| crystal | symmetry | system | functional | volume [Å³/atom] |
|---|---|---|---|---|
| rhombohedral BiGaF$_6$ | R$\bar{3}$, #148 | (11$\bar{2}$0) biaxial strain, ε = -0.5% | r2SCAN meta-GGA | 14 |
| cubic CdSc$_3$N | Pm$\bar{3}$m, #221 | - | AM05 | 17 |